First-principles data

compound  symmetry  theory  result
CoCu2Ga2  I4/mmm  r2SCAN meta-GGA  modulus of elasticity in shear 54 GPa; E-modulus 145 GPa
ullmannite-type BiIrSe(210) surface  -  r2SCAN meta-GGA  E$_{surf}$ 0.97 J m-2
ScMgSb  P4/nmm  r2SCAN meta-GGA  modulus of elasticity in shear 33 GPa; E-modulus 83 GPa
Li$_2$CuAl  F$\bar{4}$3m  DFT (PBEsol)  net magnetization 0.00 μB/atom
Pb2Sn2O7  Fd-3m  r²SCAN+rVV10  formation energy from the elements -1.51 eV atom⁻¹
SmScO3  Pnma  r2SCAN meta-GGA  max. principal κ$_L$ (300 K, BTE, r2SCAN) 4.94 W/mK
MgTi2N3  Immm  DFT (PBEsol)  ρ$_{calc}$ 4.76 g cm⁻³; E$_{compound}$ − E$_{competing}$ phases 5 meV per atom; N(E$_F$) 0.26 per eV per atom
CaGa$_2$O$_4$  Pna2$_1$  r²SCANh  formation energy from the elements -2.48 eV atom⁻¹